* tetragonal V-Al compound V$_{5}$Al$_{4}$(110) in #139, 18.4 Å thick layer: LDA DOS near E$_{F}$ (about ±0.2 eV) 0.685 states/eV per atom
* tetragonal Ca-Ag-Zn compound Ca$_{5}$Ag$_{4}$Zn(110) in #123, 7.8 Å thick layer: GGA-PBEsol (remark: doubtful) DOS near E$_{F}$ (about ±0.2 eV) 0.719 states/eV per atom
* trigonal Rh-Pd-In compound RhPd$_{2}$In$_{6}$(0001) in #164, 10.8 Å thick layer: r²SCAN (remark: doubtful) DOS near E$_{F}$ (about ±0.2 eV) 0.470 states/eV per atom
* Co2Pt2Cu in Imm2, (010) surface, 3.6 Å film: HISS DOS near E$_{F}$ (about ±0.2 eV) 0.279 states/eV per atom, spin polarisation near the Fermi level -23.08 %, highest spin magnetic moment among all atomic sites 2.372 μB
* orthorhombic Zr$_{3}$GeO in #63: vdW-DF2 DOS near E$_{F}$ (about ±0.2 eV) 0.400 states/eV per atom
* tetragonal potassium rhodium phosphide (KRh$_{2}$P$_{2}$) in #139, (100)-oriented surface, 7.8 Å thick layer: GGA-PBEsol DOS near E$_{F}$ (about ±0.2 eV) 0.676 states/eV per atom
* tetragonal Cr-Mn-Ga compound CrMn$_{2}$Ga(110) in #123, 4.0 Å thick layer: GGA-PBEsol (remark: doubtful) DOS near E$_{F}$ (about ±0.2 eV) 0.582 states/eV per atom, spin polarisation near the Fermi level -18.71 %, highest spin magnetic moment among all atomic sites 2.382 μB
* tetragonal Ti-Rh-Pd compound Ti$_{4}$RhPd(110) in #123, 8.6 Å thick layer: r²SCAN DOS near E$_{F}$ (about ±0.2 eV) 1.016 states/eV per atom
* ZrCrAlC in P-6m2: BEEF-vdW DOS near E$_{F}$ (about ±0.2 eV) 0.672 states/eV per atom, spin polarisation near the Fermi level 36.50 %, highest spin magnetic moment among all atomic sites 1.530 μB
* trigonal Ti$_{6}$NO(10-10) in #163, 8.9 Å thick layer: r2SCAN+D3(BJ) DOS near E$_{F}$ (about ±0.2 eV) 0.724 states/eV per atom
* tetragonal calcium ruthenium arsenide (CaRu$_{2}$As$_{2}$) in #139, (100)-oriented surface, 8.3 Å thick layer: r²SCAN DOS near E$_{F}$ (about ±0.2 eV) 0.524 states/eV per atom
* orthorhombic Ta-Nb-W compound Ta$_{2}$NbW$_{3}$(010) in #65, 6.8 Å thick layer: r²SCAN DOS near E$_{F}$ (about ±0.2 eV) 0.927 states/eV per atom
* orthorhombic Rh-Co-Cu-Al compound RhCoCuAl$_{3}$(010) in #38, 8.3 Å thick layer: GGA-PBEsol DOS near E$_{F}$ (about ±0.2 eV) 0.414 states/eV per atom
* trigonal Sr-Pt-Au compound Sr$_{6}$Pt$_{2}$Au(11-20) in #162, 3.7 Å thick layer: GGA-PBEsol DOS near E$_{F}$ (about ±0.2 eV) 0.678 states/eV per atom
* tetragonal strontium cobalt silicide (SrCoSi) in #129, (100)-oriented surface, 9.7 Å thick layer: LDA DOS near E$_{F}$ (about ±0.2 eV) 0.835 states/eV per atom
* Ir (iridium), (0001) thin film, t ≈ 13 Å, outermost Ir atoms replaced with Ru: WC DOS near E$_{F}$ (about ±0.2 eV) 1.122 states/eV per atom
* orthorhombic strontium calcium gallium germanide (Sr$_{2}$CaGa$_{2}$Ge$_{2}$) in #71, (010)-oriented surface, 11.6 Å thick layer: GGA-PBEsol DOS near E$_{F}$ (about ±0.2 eV) 0.415 states/eV per atom
* Sc2As in P-62m: r²SCAN DOS near E$_{F}$ (about ±0.2 eV) 1.062 states/eV per atom
* Co6Ni3Cu in Amm2: HSEsol DOS near E$_{F}$ (about ±0.2 eV) 0.230 states/eV per atom, spin polarisation near the Fermi level -8.33 %, highest spin magnetic moment among all atomic sites 2.147 μB
* trigonal Pt-Pd-Ni compound Pt$_{2}$PdNi$_{3}$ in #156: WC DOS near E$_{F}$ (about ±0.2 eV) 1.561 states/eV per atom, spin polarisation near the Fermi level -67.40 %, highest spin magnetic moment among all atomic sites 0.827 μB
* Ti2GaN in R3m, (11-20) surface, 7.4 Å film: LDA DOS near E$_{F}$ (about ±0.2 eV) 0.795 states/eV per atom
* tetragonal Au-Cu compound Au$_{4}$Cu in #139: HSE06 DOS near E$_{F}$ (about ±0.2 eV) 0.251 states/eV per atom
* tetragonal Co$_{5}$GeSi$_{4}$(110) in #83, 13.6 Å thick layer: HSE06 DOS near E$_{F}$ (about ±0.2 eV) 0.197 states/eV per atom
* tetragonal hafnium titanium vanadium nitride (HfTi$_{2}$V$_{2}$N$_{5}$) in #139, (001)-oriented surface, 10.6 Å thick layer: WC DOS near E$_{F}$ (about ±0.2 eV) 0.624 states/eV per atom
* monoclinic Zr-Pt-Ga compound Zr$_{2}$Pt$_{2}$Ga(010) in #15, 8.4 Å thick layer: r²SCAN DOS near E$_{F}$ (about ±0.2 eV) 0.785 states/eV per atom
* rhombohedral Ag-Cu-Al compound Ag$_{2}$CuAl$_{2}$(11-20) in #160, 5.7 Å thick layer: GGA-PBEsol DOS near E$_{F}$ (about ±0.2 eV) 0.271 states/eV per atom
* tetragonal Nb-Mo-Cu compound Nb$_{5}$Mo$_{4}$Cu in #123: HSE12s DOS near E$_{F}$ (about ±0.2 eV) 0.683 states/eV per atom
* tetragonal Nb-Mo-Cr compound Nb$_{6}$MoCr(100) in #139, 4.5 Å thick layer: GGA-PBEsol (remark: doubtful) DOS near E$_{F}$ (about ±0.2 eV) 1.393 states/eV per atom
* monoclinic iron chromium selenide (FeCr$_{2}$Se$_{4}$) in #12, (110)-oriented surface, 17.0 Å thick layer: GGA-PBEsol (remark: doubtful: the average over energy may be far from the value at the Fermi level itself, and can even change the other way) DOS near E$_{F}$ (about ±0.2 eV) 0.694 states/eV per atom
* calcium tin nitride (Ca$_{4}$Sn$_{2}$N), (001) thin film, roughly 7 angstroms thick, using the ordered phase's crystallographic axes: MS-PBEl DOS near E$_{F}$ (about ±0.2 eV) 0.561 states/eV per atom
* V5Ru2 in C2/m, (100) surface, 9.3 Å film: HSE06 DOS near E$_{F}$ (about ±0.2 eV) 0.631 states/eV per atom
* tetragonal strontium calcium indium nitride (Sr$_{2}$Ca$_{2}$In$_{2}$N) in #141, (110)-oriented surface, 5.5 Å thick layer: HSE06 DOS near E$_{F}$ (about ±0.2 eV) 0.664 states/eV per atom